Computed values

Task: estimate the PBE result for the (11-20) ordered In0.2Ga0.4Al0.4Sb surface (R3m, #160) (d_slab = 4.5 Å).
Answer: IP 4.95 eV

Q: What does r2SCAN give for the (100) KAuS surface (Cmcm, #63) (d_slab = 15.7 Å)?
A: The IP is 4.49 eV.

Q: What does r2SCAN give for the (010) surface of Na3Ag2Cl5 (Immm) (11.0 Å film)?
A: The IP is 5.55 eV.

Q: What does PBEsol give for the (11-20) wurtzite magnesium telluride surface (P6_3mc, #186) (d_slab = 11.4 Å)?
A: The IP is 5.89 eV.

Q: What does WC give for a (100) film of SnSiO4 (about 9 Å thick (on the ordered crystal's own axes))?
A: The IP is 7.25 eV.

Q: What does PBE+D3(BJ) give for the (100) BaBiO2Br surface (I4mm, #107) (d_slab = 8.1 Å)?
A: The IP is 4.81 eV.

Q: What does r2SCAN+rVV10 give for a sheet of ZrPtSe2Te2 (Pm) (1 layer) (remark: doubtful)?
A: The IP is 5.01 eV.

Task: estimate the PBE result for the (11-20) surface of BaCd2SbBi (P3m1) (9.9 Å film).
Answer: IP 3.70 eV

Task: estimate the PBEsol result for the (11-20) surface of ZnHfO3 (R3c) (7.9 Å film).
Answer: IP 6.47 eV

Task: estimate the PBE+rVV10L result for a sheet of BiSbTe3.
Answer: IP 5.12 eV

Task: estimate the PBE result for the (010) calcium fluoride surface (Pnma, #62) (d_slab = 5.5 Å).
Answer: IP 8.52 eV
In experiments on CaF2 (Fm-3m), the ionisation energy is 11.96 eV (printed as work function, counted from valence band top).

Task: estimate the PBEsol result for the (10-10) Ga3AlIn2N6 surface (P31m, #157) (d_slab = 14.8 Å).
Answer: IP 5.48 eV

Q: What does LDA give for the (11-20) ordered Mg0.5Hg0.5S surface (R3m, #160) (d_slab = 6.1 Å)?
A: The IP is 6.04 eV.

Task: estimate the HSEsol result for the (11-20) surface of GaAlSbAs (R3m) (6.3 Å film).
Answer: IP 5.40 eV

Task: estimate the r2SCAN result for the (11-20) ordered In0.2Ga0.6Al0.2P surface (R3m, #160) (d_slab = 3.9 Å).
Answer: IP 5.92 eV

Q: What does rev-vdW-DF2 give for a free-standing 2D crystal of Sb2Se2Te (R3m, #160) (2-layer stack) (remark: doubtful)?
A: The IP is 5.67 eV.